Calculated properties

| Crystal | Symmetry | Method | net magnetic moment μ [μB/atom] |
|---|---|---|---|
| SrCaGe | Pnma | HSEsol | 0.00 |
| Zn5SeS4 | I-4 | HSEsol | 0.00 |
| tetragonal Fe<sub>3</sub>Ni<sub>4</sub>H | I4mm | r²SCAN | 1.37 |
| orthorhombic Ti<sub>5</sub>GeSi<sub>2</sub> | Cmcm | r²SCAN | 0.00 |